LuNi0.5Rh0.5O3 (No. 62), random alloy; r2SCAN+U; mixing energy -12.8 meV/atom; interaction parameter -0.256 eV per shared site; net spin moment 0.10 μB/atom; density 9.31 g/cm³; volume above Vegard's law 1.6 %
NaBeAs (P63/mmc), (10-10) surface, ending in half a plane of Na over BeAs; r2SCAN meta-GGA; surface energy 0.91 J/m2
rutile GeO2 (P42/mnm), Ga on Ge's site next to N on O's site; r2SCAN meta-GGA; lowest energy found relative to the nearest pair (charge -2, 3.35 Å apart) -0.55 eV; lowest energy found relative to the nearest pair (charge -2, 3.45 Å apart) -0.48 eV; lowest energy found relative to the nearest pair (charge -2, 3.93 Å apart) -0.58 eV; lowest energy found relative to the nearest pair (charge -2, 4.33 Å apart) -0.45 eV; lowest energy found relative to the nearest pair (charge -2, 4.41 Å apart) -0.56 eV
Nb4SnC2P (No. 187), (10-10) surface plane, P (out of Nb2P) termination above 2 Nb (out of Nb2Sn) and 2 C; r2SCAN meta-GGA; work function 4.27 eV
MnSnI4 (C2/m); r2SCAN+U+rVV10; magnetic moment 0.00 μB/atom
Y2In (No. 194), (11-20) surface plane, Y2In termination above Y2In; r2SCAN meta-GGA; outer atoms move out from slab middle (In) -0.09 Å
La3ZrSb5 (No. 193), (11-20) surface plane, Sb termination above 2 La; r2SCAN+rVV10; tensile surface stress averaged over directions 0.9 N/m
antimonselite (antimony(III) selenide), C_Sb, on the 4c site with fractional coordinates (0.36, 0.25, 0.96); r2SCAN+rVV10 with HSE06 band edges; transition level above valence band (+1/0) 0.94 eV; transition level below conduction band (+1/0) 0.47 eV; transition level above valence band (0/-1) 1.25 eV; transition level below conduction band (0/-1) 0.16 eV